crystal, space group, system, theory, result
BaIn2TeSe3, C2, "(100) plane strained biaxially by -3%, remaining dimensions unchanged", r2SCAN, lowest optical phonon at the zone centre (negative if imaginary) 30.86 cm⁻¹; mean electronic relative permittivity 6.457; long-wavelength refractive index (mean over directions) 2.541
CaAuCd3, I4mm, -, PBEsol, lowest optical phonon at the zone centre (negative if imaginary) 63.01 cm⁻¹
TaNb3Se2, P4mm, -3% biaxial strain in the (001) plane, r2SCAN+D3(BJ), lowest optical phonon at the zone centre (negative if imaginary) 55.40 cm⁻¹
Ti5MoAl2C4, P-3m1, -, MACE-MPA-0 (machine-learned potential), lowest optical phonon at the zone centre (negative if imaginary) 58.88 cm⁻¹